First-principles data

According to PBEsol, YAcRb2S4 (P2/m) has a static dielectric constant of 12.8. According to r²SCAN, PdK2Se2 (Immm) has a static dielectric constant of 9.4. At the PBEsol level, SnLi2Rb2O4 (C2/m) shows a static dielectric constant of 11.0. At the r²SCAN level, MgSc2GeN4 (I-42m) shows a static dielectric constant of 10.8.